DFT results

[HISS] 2H-NbS2, relaxed from the trigonal prismatic 2H phase (remark: doubtful: it includes the strain energy of another functional's geometry): energy relative to the P63/mmc structure = -18.98 meV/atom
[r2SCAN] Cu2GeSb2Sc2Si (P-4m2, no. 115): bulk modulus = 84 GPa
[PBEsol] Al7PAs6 (R3m): formation energy = -0.5 eV/atom
[HSE06] RhNiZnGa (F-43m), +3.6% biaxial strain in the (110) plane: volume = 13 Å³/atom
[r2SCANh] Pb5S2SeTe2 (I4mm, no. 107), +2% biaxial strain parallel to (110): calculated smallest direct gap = 1.365 eV
[PET-OMat-S+D3(BJ) (machine-learned potential)] Al3BGaP5 (Cm, no. 8), uniaxial strain ∥ [001]: +2%: energy relative to the unstrained cell = 2.603 meV/atom, uniaxial stress, positive in tension = 2.296 GPa
[rev-vdW-DF2] C28H14Cl2N4 (P-1, no. 2), +2.25% biaxial strain parallel to (001) (remark: doubtful: the gap is so narrow that the bands may be crossed or inverted): calculated band gap = 0.1 eV
[PET-MAD-S 1.6 (machine-learned potential)] AlB5N4P2 (R3, no. 146): volume = 9 Å³/atom
[HSE06] Cd3Al2P4 (C2/c), on the lattice of Ca3Al2P4: calculated smallest direct gap = 1.405 eV
[vdW-DF3-opt1] Sn3Si5 (Pmm2), on the lattice of Ge3Si5: density of states within about 0.2 eV of the Fermi level = 0.091 states/eV per atom
[r2SCAN] Mg3Hg2SeTe4 (R3m), -2% biaxial strain in the (0001) plane: hole mass (harmonic mean over directions) = 0.247 m_e, energy relative to the unstrained cell = 6.347 meV/atom, mean in-plane stress, positive in tension = -1.554 GPa
[BEEF-vdW] Al2Mg2S3Te2 (P-3m1, no. 164) (remark: without LO-TO splitting): highest zone-center phonon frequency = 547 cm-1
[r2SCAN] Cd3Ga5Mg (Fmm2, no. 42), strained +3.6% in shear between [100] and [001]: calculated band gap = 0.0 eV
[DD-RSH-CAM+SOC] Li3GaN2 (Ia-3), -3% biaxial strain in the (110) plane: calculated band gap = 4.5 eV; vs measured: unstrained Li3GaN2 (Li3AlN2 type, Ia-3): optical gap 4.15 eV (298 K, optical absorbance and photoacoustic)
[HSE06] BaPd2Zn (Pmmn): volume = 24 Å³/atom
[PET-OMat-S (machine-learned potential)] CuPdV3 (I4mm, no. 107), -1.5% biaxial strain parallel to (001): energy relative to the unstrained cell = 3.848 meV/atom, mean in-plane stress, positive in tension = -3.002 GPa